* amorphous In-Ga oxide (In:Ga = 3:1), O atom (bonded to 4 In; to 3 In without the defect; 3.65 Å from the defect) at an O vacancy with one H 3.2 Å away (charge -1; as H on metal; the missing O was bonded to 4 In; the metals nearest to the vacant site are In at 1.8 Å, In at 1.8 Å, In at 2.4 Å, In at 3.8 Å and In at 3.8 Å): LAK on r2SCAN geometries (remark: such values missed their lab check; a learned potential made the glass; metals trap two of the electrons, and in HSE06 such forms are almost never as stable as charge +1) quadrupole coupling C_Q of ¹⁷O -3.54 MHz
* a-In–Ga–Zn–O with cation ratio In:Ga:Zn = 1:4:1, O atom (bonded to 3 Ga at 1.85 to 1.91 Å), pristine, quenched model 6: LAK on r2SCAN geometries (remark: such values missed their lab check; a learned potential made the glass) quadrupole coupling C_Q of ¹⁷O 6.73 MHz
* cubic W (Pm3̄n), bound vacancy–sulfur pair, most stable of the inequivalent W sites, vacancies equilibrated, in H₂S/H₂ at 1 bar each, assuming no compound precipitates: r2SCAN+rVV10 on rescaled r2SCAN geometries (remark: not checked against measurements) log10 of the solubility in S atoms per host atom (100 °C) -31.0, log10 of the solubility in S atoms per host atom (400 °C) -18.0, log10 of the solubility in S atoms per host atom (800 °C) -11.9
* α-quartz SiO2 (P3221), Hf on Si's site next to interstitial K, charge +1, atom: O with 1 Si at 1.62 Å, 1 Hf at 1.97 Å and 1 K at 2.58 Å, 2.0 Å from the defect: DFT (r2SCAN) Bader charge of O (ground state) -1.48 e, change in the Bader charge of O (from the perfect crystal) 0.14 e
* cubic ordered In₀.₂₅Al₀.₇₅P (P4̄3m), Ir substituting for Al (IrAl), atomically ordered alloy: r2SCAN with HSE06 band edges (remark: a charge may not be stable) lowest stable charge -2 e
* interface-adjacent H interstitial at the coherent Al₀.₅Ga₀.₅N/GaN(0001) heterointerface, 6.3 Å into Al₀.₅Ga₀.₅N off interface 1, where GaN presents its Ga face (0001) to Al₀.₅Ga₀.₅N, +1 configuration bonded to 1 Ga + 1 N, -1 configuration bonded to 2 Al + 1 Ga: hybrid DFT (HSE06) (remark: one site in one model; its depth differs with its charge) net spin moment (charge state -1) 0.00 μB, length of the H atom's shortest bond, to Al (charge state -1) 1.768 Å, intrinsic atomic orbital (IAO) charge of the H atom (charge state -1) -0.29 e
* In₂O₃ (Ia-3) at a substitutional Br doping level of 1.9×10²¹/cm³ (4.17% of O positions), periodically repeated neutral dopants, lattice constants fixed at the undoped r2SCAN values, no SOC: HSE06 on r2SCAN geometries (remark: not checked against measurements) Fermi level above the conduction band edge (undoped host with as many electrons in jellium) 1.774 eV
* HBr attack on an Al(OH)₂(H₂O)-NHAl(OH)₂(H₂O) cluster representing AlN with Al–N bond rupture in aqueous medium, pathway with the new ligand coordinating to the metal first, 3 additional explicit waters, preformed etchant complex at 1 mol/L: ωB97M-V/SMD//B3LYP-D4 (remark: this method missed its lab check; includes the metal's uptake of water; the metal may hold too few waters; forms with a further bridge, which can be much lower, were left out) Gibbs energy of the reactant complex relative to the separated reactants (25 °C) -48.5 kJ/mol, Gibbs energy of the first transition state relative to the separated reactants (Al-Br forms, 25 °C) -13.5 kJ/mol, Gibbs energy of the intermediate relative to the separated reactants (with the bond whole and a new group other than water on the metal, 25 °C) -22.2 kJ/mol, Gibbs energy of the second transition state relative to the separated reactants (Al-N breaks, 25 °C) 29.5 kJ/mol, Gibbs energy of the product complex relative to the separated reactants (25 °C) -58.4 kJ/mol
* Ti diffusion along the coincidence interface of Cu(111) with β-Si3N4(0001), matched at 9:1 surface cells, rotated by 0°, Si3N4 strained by -0.3% and -0.3%: DFT (PBEsol) (remark: the same calculation in r2SCAN missed its lab check; an idealized interface) energy of the substitutional Ti above the most stable state of Ti there 0.00 eV, energy of the pair of substitutional Ti and a vacancy on Cu sites above the most stable state of Ti there 0.05 eV, energy of the Ti interstitial or interstitialcy above the most stable state of Ti there 0.28 eV
* C (Fd-3m), I on C's site, with the pure elements as reservoirs: hybrid DFT (HSE06) (remark: not converged with the cell's size; not checked against measurements) formation energy with Fermi level in mid gap 23.09 eV, most stable charge with Fermi level in mid gap 1 e, formation energy with Fermi level at valence band top (charge +3) 17.72 eV, formation energy with Fermi level at valence band top (charge +2) 18.53 eV, formation energy with Fermi level at valence band top (charge +1) 20.44 eV
* Rh (Fm-3m), cleavage through a sheet of Te on Rh sites in the (111) plane, 4.0 Te per nm² or 1 per 4 primitive cells of the plane, neutral cell, cut between atomic planes 2.19 Å apart: RPBE on rescaled r2SCAN geometries (remark: not checked against measurements) change in the rigid work of separation per Te atom (from the pure crystal's) -1.63 eV, peak traction (in rigid separation, estimated at r2SCAN's peak opening) 22.0 GPa, relative change in the peak traction (from the pure crystal's, estimated at r2SCAN's peak opening) -26.1 %
* amorphous MgSiO3, reaction Mg-O + H2 → Mg-H + H-O of one molecule with one Mg-O bond, at one 1.99 Å bond picked as typical, with the attacked Mg bonded to 5 O, and the leaving O to 1 Si and 2 Mg at angles of 121° and 145° to the bond, with the molecule beside it, before it reacts: r2SCAN+rVV10 (remark: a learned potential made the glass) Bader charge of the attacked Mg 1.71 e, Bader charge of the leaving O -1.63 e, Bader charge of the molecule's attacking H -0.04 e, Bader charge of the transferred H 0.02 e